Within mBEEF, V₄FeTe₄ (I4/m) is found to have a maximum site-projected spin moment of 2.167 μ_B.

Within PBEsol+DMFT, W₅MoN₆ (P3m1) (+2% biaxial strain in the (0001) plane) is found to have a largest local d moment surviving at long times in the paramagnet of 0.148 μ_B, an instantaneous d-shell moment (maximum over sites) of 1.761 μ_B and a mass enhancement m*/m of 1.020.